1. cubic Laves phase LaAl₂ [Fd3̄m]: PET-OMat-S (machine-learned potential) V/N 23 Å3/atom
2. Sn₆SiC₅ [Cm], at 4 GPa: PBEsol V/N 16 Å3/atom